Computed values

Formula & Space group & System & Method & E$_{vac}$ − E$_{VBM}$ [eV] \\
\hline
CdMg$_5$S$_6$(10-1) slab & C2/m, no. 12 & - & r2SCAN & 5.50 \\
NaInO2 & R-3m & (10-14) surface & r2SCAN+rVV10 & 5.30 \\
AuBiO$_2$(001) slab & P2$_1$/m, no. 11 & - & r2SCAN & 4.94 \\
rock-salt calcium sulfide(100) slab & - & - & r2SCAN & 5.07 \\
ZnMg$_2$O$_3$(10-12) slab & P-3m1, no. 164 & - & r2SCAN & 5.21 \\
Ga5As3S3 & Cm & (010) surface & r2SCAN+rVV10 & 5.89 \\
Mg$_2$Si$_2$As$_3$P(30-1) slab & C2, no. 5 & - & r2SCAN & 5.40 \\
Cs2AgSbCl6 double perovskite & Fm-3m & (111) surface & r2SCAN+rVV10 & 5.19 \\
Ca2CeO4 & Pbam & (010) surface & r2SCAN & 4.76 \\
VZrO$_4$(001) slab & I4$_1$/a, no. 88 & - & r2SCAN & 5.28 \\
AgBaTeF(102) slab & P4/nmm, no. 129 & - & r2SCAN+rVV10 & 3.88 \\
B$_2$S$_2$O$_9$(001) slab & C2, no. 5 & - & r2SCAN+rVV10 & 9.92 \\
MnBaTe$_2$(101) slab & Pnma, no. 62 & - & r2SCAN+rVV10 & 4.80 \\
scheelite-type thorium germanate(001) slab & - & - & r2SCAN & 7.02 \\
C$_2$F$_4$ (tetrafluoroethylene) & P2$_1$/c, no. 14 & (011) face & r2SCAN+rVV10 & 6.26 \\
ZnAl$_2$S$_4$ (zinc thioaluminate) & P-3m1, no. 164 & (0001) face & r2SCAN+rVV10 & 4.00 \\